Computed values

Within r²SCAN+rVV10, the band of the bend of OH bonded to Si (mixed with the Si-O stretch of OH bonded to Si; motion of the slab's own bonds; one mode per cell) at the reacting site before the step O-SiMe3* + SiH2(NEt2)2 → O-SiH2(NEt2)* + SiMe3(NEt2) (earlier: SiMe3(NMe2) binds at O-H and loses NMe2 as HNMe2) on hydroxylated α-cristobalite SiO2(101) (single silanols, 4.9 OH/nm²) (in-plane cell area of 1.6 nm²) is found to have a fraction of the band's vibrational character from the assigned motion of 63 %.
The band of the bend of OH bonded to Ga and In (mixed with the bend of OH bonded to two Zn; the 3rd highest in wavenumber of 4 such; one mode per cell) at the reacting site after the step O-H* + WF6 → O-WF5* + HF on OH-terminated amorphous InGaZnO4 (6.9 OH nm⁻²) (in-plane cell area of 1.2 nm²) was studied in r²SCAN+rVV10 (remark: one small patch, and a learned potential made the glass; the product may have lower forms), where its fraction of the band's vibrational character from the assigned motion equals 75 %.
Within r²SCAN+rVV10, the band of the rock of NH2 bonded to Si (the higher in wavenumber of 2 such; one mode per cell) at the reacting site after the step Ru(dmbd)(CO)3 → Ru(dmbd)(CO)2* + CO (dmbd = 2,3-dimethylbutadiene) on β-Si3N4(0001) with 6.0 NH2 and 6.0 NH per nm² (1.5 nm² cell) (remark: the product may have lower forms; less sure, as it couples to atoms that were held) is found to have a fraction of the band's vibrational character from the assigned motion of 70 %.
Within r²SCAN+rVV10, the band of the rock of CH3 bonded to N (mixed with the antisymmetric N-C stretch of CH3 bonded to N; the 2nd highest in wavenumber of 3 such; 2 modes per cell) at the reacting site after the step SiMe3(NMe2) → SiMe3* + NMe2* on Ru(0001) with hcp-site O at one-quarter-monolayer coverage in a (2×2) arrangement (in-plane cell area of 1.0 nm²) (remark: the product may have lower forms) is found to have a fraction of the band's vibrational character from the assigned motion of 65 %.
Within r²SCAN+rVV10, the band of the rock of CH3 bonded to Si (mixed with the antisymmetric Si-C stretch of CH3 bonded to Si; the 3rd highest in wavenumber of 3 such; 2 modes per cell) at the reacting site after the step Si-H* + SiMe3Cl → Si-SiMe3* + HCl on Si(100)-(2×1), with one H on each dimer atom (1.2 nm² cell) (remark: the product may have lower forms) is found to have a fraction of the band's vibrational character from the assigned motion of 73 %.
The band of the rock of CH2 bonded to C and Ir (mixed with the rock of CH3 bonded to C; one mode per cell) at the reacting site before the step ZnEt* → Zn* + Et* (earlier: ZnEt2 dissociates at its bond to Et) on pristine Ir(111) (in-plane cell area of 1.0 nm²) was studied in r²SCAN+rVV10 (remark: noisy force constants), where its fraction of the band's vibrational character from the assigned motion equals 74 %.
The band of the bend of OH bonded to Hf and Ru (mixed with the antisymmetric Ru-C stretch of CH bonded to two C and Ru; the lower in wavenumber of 2 such; one mode per cell) at the reacting site after the step O-H* + Ru(EtCp)(dmpd) → O-Ru(EtCp)* + Hdmpd (dmpd = 2,4-dimethylpentadienyl) on hydroxylated m-HfO2(-111) surface (OH coverage: 2.3 nm⁻² terminal, 2.3 nm⁻² bridging) (in-plane cell area of 1.3 nm²) was studied in r²SCAN+rVV10 (remark: the product may have lower forms), where its fraction of the band's vibrational character from the assigned motion equals 21 %.